{"formula": "SiCl3N(CH3)2* on Co/Si-terminated CoSi2(110)", "xc": "RPBE//rev-vdW-DF2", "remark": "the same calculation in rev-vdW-DF2 missed its lab check", "adsorption energy E_ads (negative = bound) [eV]": 0.38, "formation energy with gas-phase CH4, NH3, SiH4, HCl and H2 molecules as reference [eV]": 0.19}
{"formula": "dissociation step *SiF2CH3 → *CH3 + *SiF2 on the (110) facet of Mo", "xc": "r2SCAN+rVV10//rev-vdW-DF2", "remark": "not checked against measurements", "reaction energy with each species adsorbed separately [eV]": -0.14}
{"formula": "polar orthorhombic (Pca21) Hf0.5Zr0.5O2 with La on 3.12% of the cation sites, Y on 3.12% of the cation sites and compensating vacancies on 1.56% of the O sites", "case": "stress-free, one quasi-random Hf15Zr15LaYO63 cell, uniform polarization reversal with oxygen crossing the cation planes, through Pbcm", "xc": "DFT (LDA)", "remark": "the same calculation in r2SCAN+rVV10 missed its lab check; real films switch at far lower fields", "forward intrinsic coercive field (maximum-slope estimate from the switching path) [MV/cm]": 17.0, "ideal coercive field from the steepest point of the switching energy profile, backward [MV/cm]": 17.6}
{"formula": "gas-phase reaction PH2(SH) → PH + H2S", "xc": "transition-state theory on PBE0-D3(BJ)", "remark": "not checked against measurements; the products need a change of spin", "log10 k∞ (s⁻¹) at 200 °C": -12.9, "log10 k∞ (s⁻¹) at 300 °C": -8.2, "log10 k∞ (s⁻¹) at 400 °C": -5.0}
{"formula": "Ru(acac)(CO)2/Ru(10-15)", "case": "acac: acetylacetonate", "xc": "rev-vdW-DF2", "remark": "some starts fell apart, so it may be short-lived", "max. Ru-C bond length (adsorbate) [Å]": 2.00}
{"formula": "4H-SiC(0001) with each outermost Si capped by one OH", "case": "F atom (bonded to B; accepting an H bond from O; one of 2 alike) of intact adsorbed BF3, adsorbed at a surface density of 1.02 × 10¹⁴ per cm²", "xc": "PBEsol ΔSCF on r2SCAN+rVV10 geometries", "remark": "not checked against measurements; an idealized termination", "F 1s BE shift (reference: F attached to B in BF3 vapor) [eV]": -3.65}
{"formula": "aluminum arsenide", "sg": "F-43m, No. 216", "case": "intrinsic SF on (111), 3% tensile strain normal to the plane, including the work done against the constant normal stress, periodic repeat of 47 Å", "xc": "TASK on r2SCAN geometries", "remark": "not checked against measurements", "computed energy gap Eg of the pristine crystal (no fault) [eV]": 2.411}
{"formula": "SiF4 adsorbed on F-terminated Si(100)-(2×1) with one F per dimer atom", "case": "molecular adsorption, coverage 0.85 nm⁻²", "xc": "ωB97M-V//r2SCAN+rVV10", "remark": "not checked against measurements", "adsorption energy (negative if bound) [eV]": -0.40}
{"formula": "Cl⁻ + ZrCl2(NCO)⁺ ion-pair channel of gas-phase ZrCl3(NCO) under electron impact", "xc": "ωB97M-V//ωB97X-D3(BJ)", "remark": "not checked against measurements", "thermodynamic threshold energy at 0 K [eV]": 8.97}
{"formula": "fluorosilicate glass (SiOF) with 7% F (modelled as Si36F8O68)", "case": "one Cl2 molecule, at one cell's lowest site, centred 2.92 Å from the nearest atom of the undisturbed glass, closest contact Cl to O 3.16 Å", "xc": "PBE0-D3(BJ) on r2SCAN+rVV10 geometries", "remark": "not checked against measurements; the glass is a bond-switching model", "energy of solution from the gas phase (negative if energetically favourable) [eV]": -0.50}
{"formula": "pair of neutral Mg and Ti atoms in vacuum", "case": "lowest-energy state found, separate α and β spatial orbitals", "xc": "scalar-relativistic r2SCAN", "number of unpaired electrons (nα − nβ) at r = 0.45 Å": 0.00, "number of unpaired electrons (nα − nβ) at r = 0.5 Å": 0.00, "number of unpaired electrons (nα − nβ) at r = 0.6 Å": 0.00, "number of unpaired electrons (nα − nβ) at r = 0.7 Å": 0.00, "number of unpaired electrons (nα − nβ) at r = 0.8 Å": 0.00, "number of unpaired electrons (nα − nβ) at r = 0.9 Å": 4}
{"formula": "slab model of the orthorhombic Pca21 HfO2 (001) surface (free-standing, 8 cation layers)", "case": "c-axis polarization, per 26 Å² cell: 1 extra F⁻ on the positive side, 1 F in place of O on the negative side", "xc": "HSE06 on r2SCAN+rVV10 geometries", "remark": "not checked against measurements; rough, as the bare film leaves this phase", "reaction energy ΔEr of the bare film with HF, releasing H2O, per pair of charges placed on the faces (negative if exothermic) [eV]": -0.727}
{"formula": "rutile TiO2 with 3 Ga for Ti and 3 Ta for Ti in 8 formula units", "case": "one quasi-random cell, stress-free, space group Imm2, the ideal rutile cell's axes a ≤ b", "xc": "PBEsol on r2SCAN+rVV10 geometries", "remark": "not checked against measurements", "avg. Ta Born effective charge (BEC, aa component) [e]": 6.79, "average Z*bb(Ta) [e]": 6.79, "⟨Z*cc⟩ of Ta [e]": 7.33, "avg. O Born effective charge (BEC, aa component) [e]": -2.67, "average Z*bb(O) [e]": -2.67, "⟨Z*cc⟩ of O [e]": -2.90}
{"formula": "180° ferroelectric domain wall lying in the (11-20) plane of wurtzite MgSe", "case": "armchair 180° wall, a-lattice strained biaxially by -3%, ⊥ Ps", "xc": "r2SCAN+rVV10", "mean Mg bond length inside a domain [Å]": 2.540, "average bond length of Mg at the domain wall [Å]": 2.533, "average bond distance around Mg in the transition state of domain-wall migration [Å]": 2.525}
{"formula": "amorphous In2O3", "case": "In atom (bonded to 5 O; 3.05 Å from the defect) at interstitial H (charge +1; as a hydroxyl; nearest metals In at 2.7 Å, In at 2.7 Å, In at 2.8 Å, In at 3.1 Å and In at 3.3 Å)", "xc": "DFT-r2SCAN", "remark": "not checked against measurements; a learned potential made the glass; includes a lasting rearrangement of the glass; without the cell's charged background, about 0.2 eV higher per unit of positive charge; with the core hole its sign may differ", "initial-state chemical shift of the In 1s binding energy from its mean in the defect-free film [eV]": -0.12, "initial-state In 1s core-level shift (CLS) from the same atom's binding energy in the pristine structure [eV]": -0.11}
{"formula": "amorphous SiO2 with 4.1 OH/nm²", "case": "Mo(CO)6 adsorbed on a full inhibitor layer of butyl(dimethylamino)dimethylsilane (bound by SiMe2(nBu)(NMe2) + H* → SiC6H15* + C2H7N; 2.1 per nm²), 10 Pa gas pressure, 1.45 nm² cell", "xc": "transition-state theory on r2SCAN+rVV10", "remark": "not checked against measurements; one patch of a glass that a learned potential made; the slab has a lower form; with estimated vibrations", "log₁₀ of the equilibrium fractional surface coverage of the undissociated molecule at 250 °C, reactions excluded": -8.9}
{"formula": "perovskite SrTiO3", "case": "(001) film at -0.5% biaxial strain, space group Cm, pseudocubic axes a ≤ b", "xc": "DFT-PBEsol", "remark": "not checked against measurements; functionals disagree on whether it's polar; its symmetry isn't settled; omits the quantum motion that keeps real SrTiO3 non-polar", "average Ti polar off-centering along a [Å]": 0.027, "avg. Ti polar shift ∥ b [Å]": 0.000, "site-averaged Ti polar displacement δc [Å]": 0.061}
{"formula": "P42/nmc-phase Hf0.5Zr0.5O2 with 12.5% Nb cation substitution compensated by vacancies on 3.12% of the cation sites", "case": "zero pressure, one Zr14Hf13Nb4O64 SQS", "xc": "HSE06 on r2SCAN+rVV10 geometries", "remark": "the same calculation in r2SCAN+rVV10 missed its lab check; the tetragonal cell is distorted, and is tetragonal only on average", "energy difference from the polar Pca2_1 phase, E − E(Pca2_1) [meV per formula unit]": 26.2}
{"formula": "β-Si3N4(10-10) with 4.5 NH2 and 4.5 NH per nm²", "xc": "r2SCAN on r2SCAN+rVV10 geometries", "surface-normal component of the clamped-ion dielectric tensor at the center of a thin slab": 3.7}
{"formula": "initially bare InP(110), after adsorbing 2.7 H per nm²", "case": "removal of one surface atom as InH(g), 1.47 nm² cell", "xc": "r2SCAN+rVV10", "remark": "not checked against measurements; an upper bound", "lowest removal energy found among the sites, with any ligands supplied by the surface [eV]": 4.06}
{"formula": "Ti:HfO2 in the antipolar Pbca phase, 6.25 cation% Ti", "case": "film constrained in plane to the (001) net of the polar phase, biaxially strained by -2%, own lowest-energy orientation, alloy modeled by one Hf30Ti2O64 SQS", "xc": "DFT-PBEsol", "remark": "not checked against measurements", "smallest of the three pseudocubic lattice parameters [Å]": 4.899, "median of the three pseudocubic lattice parameters [Å]": 5.114, "long-axis lattice parameter of the pseudocubic cell [Å]": 5.206}
{"formula": "amorphous 1:1:4 indium-gallium-zinc oxide", "case": "O atom (bonded to 1 Ga and 2 Zn; 3.56 Å from the defect) at an O vacancy holding one H (charge -1; as H on metal; the missing O was bonded to 1 Ga and 2 Zn; nearest metals Ga at 1.9 Å, Zn at 2.0 Å, Zn at 2.5 Å, Zn at 3.5 Å and Zn at 3.6 Å)", "xc": "DFT-r2SCAN", "remark": "such values missed their lab check; a learned potential made the glass; metals trap two of the electrons, and in HSE06 such forms are almost never as stable as charge +1; includes a lasting rearrangement of the glass", "NQCC C_Q for ¹⁷O [MHz]": 3.94, "electric field gradient asymmetry parameter": 0.52}
{"formula": "Al–O bond rupture by aqueous H3PO4 attack on aluminum silicate modeled as the [Al(OH)3–OSi(OH)3]⁻ cluster", "case": "explicit solvation by 3 further H2O, 1 mol dm⁻³ etchant, mechanism in which the metal first coordinates the new ligand", "xc": "ωB97M-V/SMD//B3LYP-D4", "remark": "this method missed its lab check; includes the metal's uptake of water; the metal may hold too few waters; forms with a further bridge, which can be much lower, were left out", "Eel(reactant complex) − Eel(separated reactants) [kJ/mol]": -97.6, "Eel(TS1, Al-O formation) − Eel(separated reactants) [kJ/mol]": -78.7, "ΔE_elec of Int1 (incoming non-aqua ligand coordinated to the metal, bond not yet cleaved) relative to infinitely separated reactants [kJ/mol]": -122.1, "electronic energy of TS2 (2 H transfers) relative to the separated reactants [kJ/mol]": -89.9, "relative electronic energy of intermediate 2 with the bond uncleaved and a new ligand other than water at the metal center (separated reactants = 0) [kJ/mol]": -105.6, "ΔE(TS3, Al–O cleavage) relative to isolated reactants [kJ/mol]": -90.5}
{"formula": "aqueous cleavage of the Al-O bond of [AlF2(H2O)3-OH2]⁺ by water", "case": "H₂O/H₂O exchange in pure water, 3 explicit waters in addition to the reactants", "xc": "ωB97M-V/C-PCM//B3LYP-D4", "remark": "this method missed its lab check; ωB97M-V's barriers on metals are below measured ones", "Gibbs energy of activation at 25 °C taken as the largest increase from the reactants or any preceding minimum [kJ/mol]": 29.5, "log10 of the per-bond transition state theory rate in s⁻¹ at 25 °C in pure H2O": 7.6}